Q: What does rigid-ion Morse (force field) give for CoZnO2 (P3m1) (P3m1 ordered phase, 33% dissimilar pairs)?
A: The V/N is 11.8 Å³ per atom.